Computed values

- α-cristobalite SiO2(101) with 4.9 single silanols per nm², reaction O-SiH2I* + H2O → O-SiH2(OH)* + HI (co-reactant's ligand exchange; following O-H* + SiH2I2 → O-SiH2I* + HI; the grafted Si is bonded to one O of the surface), 1.63 nm² cell: rev-vdW-DF2//r²SCAN+rVV10 (remark: r2SCAN+rVV10 missed its lab check on barriers; the saddle covers only part of the step) activation barrier (from the adsorbed state) 0.60 eV, transition-state energy (relative to the separated reactants) -0.09 eV, reverse barrier (from an intermediate) 0.74 eV
- dimer-reconstructed Si(100)-(2×1) surface with each dimer atom capped by one H, etch step Cl(g) → Cl (on its neighbour Si), with none of the surface's bonds parted (the first reaction of Cl• near the Si-Si back bond of (*Si)2SiCl2; once the site has reacted with 1 HCl), 1.18 nm² cell: HSE06-D3(BJ)//r²SCAN+rVV10 (remark: this method missed its lab check on barriers; a barrierless path may exist; a structure isn't fully relaxed; another bond may react more easily; its electronic state is in doubt; semilocal DFT tends to lower or remove radicals' barriers; the etchant has already bound at the start; the saddle may be that of another motion) activation barrier (from the start of the path) 0.24 eV